[PET-MAD-S 1.6 (machine-learned potential)] tungsten monophosphide (P6₃mc): elastic constant C11 = 126.5 GPa, elastic constant C12 = 75.76 GPa, elastic constant C13 = 125.4 GPa, elastic constant C33 = 385.1 GPa, elastic constant C44 = 0.24 GPa
[DFT-PBE] NaS₃Ta (R3c) (remark: doubtful: the cell is unstable against strain in DFT): elastic constant C11 = 91.44 GPa, elastic constant C12 = 49.95 GPa, elastic constant C13 = 33.52 GPa, elastic constant C33 = 66.64 GPa, elastic constant C44 = -0.76 GPa
[DFT-PBE] Ag₂F₆Pt (P3̄m1) (remark: doubtful: the cell is unstable against strain in DFT): elastic constant C11 = 61.03 GPa, elastic constant C12 = 34.48 GPa, elastic constant C13 = 28.75 GPa, elastic constant C33 = 42.02 GPa, elastic constant C44 = -26.98 GPa
[SevenNet-l3i5 (machine-learned potential)] VSi2C3 (P3m1): elastic constant C11 = 314.7 GPa, elastic constant C12 = 150.2 GPa, elastic constant C13 = 135.3 GPa, elastic constant C33 = 315.5 GPa, elastic constant C44 = -26.06 GPa